DFT results

Formula, Space group, Case, Functional, DOS near EF (about ±0.4 eV) [states/eV per atom]
ordered Hf0.8Zr0.2C, C2/m, -, r2SCAN+rVV10, 0.128
TiV3Al2C2, P3m1, -, r2SCAN meta-GGA, 0.487
TaSnS3Se, Pm, "Sb_Sn defect, substitution level 1/4", vdW-DF-C09, 0.283
WHf3Se8, Pmm2, -, PBE+D3(BJ), 0.421
Ba2YCu3O8, P4/mmm, -, GGA-PBEsol, 0.519
NiAs-type PtBi, -, "V_Pt^0 defect, simulation box of 32 atoms", DFT-LDA, 0.464
MoAlB, C2/c, "V substituting for Mo, 1 in 10", GGA-PBEsol, 0.231
ReO3, P6_322, at a (0001) biaxial strain of +1.5%, GGA-PBE, 0.277